Computed values

rhombohedral Sc₂In₂Al₃N₇ [#160], -2% isotropic strain within the (0001) plane by r2SCAN → hole conductivity effective mass (directional harmonic mean) 0.633 m₀, ΔE vs. the undeformed cell 15.20 meV/atom, average in-plane stress (tensile positive) -11.75 GPa